Calculated properties

compound; system; method; remark; total ionization cross section at an incident electron energy of 10 eV [Å²]; total ionization cross section at an incident electron energy of 12 eV [Å²]; total ionization cross section at an incident electron energy of 15 eV [Å²]; total ionization cross section at an incident electron energy of 20 eV [Å²]; total ionization cross section at an incident electron energy of 30 eV [Å²]; total ionization cross section at an incident electron energy of 50 eV [Å²]
gaseous WCl5(NHtBu); name: (tert-butylamido)pentachlorotungsten; binary-encounter-Bethe (BEB) theory on Hartree-Fock orbitals with an ωB97M-V threshold; not checked against measurements; 0.0236; 0.347; 2.82; 9.80; 20.0; 28.7
gaseous PdI; name: palladium monoiodide; binary-encounter-Bethe (BEB) theory on G0W0 levels//ωB97X-D3(BJ); not checked against measurements; 0.572; 1.93; 4.19; 6.98; 10.3; 12.3